| formula | symmetry | case | theory | remark | E_seg per H atom (bulk → relaxed cleavage surface, negative values weaken cohesion) [eV] | relative change in relaxed work of separation with respect to the pure crystal [%] | energy per unit cross-sectional area to cleave into two relaxed surfaces [J/m2] |
|---|---|---|---|---|---|---|---|
| trisilicon tetranitride | No. 176 | (10-10) cleavage through a layer of interstitial H, β-Si3N4 prototype, Γ_H = 9.06 nm⁻² or 2 per primitive cell of the fracture plane, cell charge q = 0, fracture through the 1.24 Å interlayer gap, two Si-terminated faces | r2SCAN+rVV10 on r2SCAN geometries | not checked against measurements; may depend on the slab's thickness | -1.71 | -47.0 | 2.80 |
| carbon | No. 227 | (111) cleavage through a layer of interstitial H, H areal density 9.12 nm⁻², i.e. 1 per 2 in-plane primitive cells, uncharged cell, interlayer spacing 1.54 Å at the cut | r2SCAN+rVV10 on r2SCAN geometries | not checked against measurements; may depend on the slab's thickness; the guests' form in the crystal is probably only metastable; less certain, as the guest may lift the face's reconstruction | -5.10 | -88.2 | 1.002 |